Simulation summary

We ran HSE06 hybrid DFT on a complex of a carbon substitutional and a carbon interstitial in Si (charge 0, spin 1, about D2d symmetry, nucleus: Si with 4 Si at 2.35 to 2.36 Å, 9.24 Å from the atom with the most spin, mean of 8 alike) and found that its atomic spin population (Voronoi partitioning) is 0.003 electrons and its N_s↑ − N_s↓ in the atom's PAW sphere is 0.001 electrons.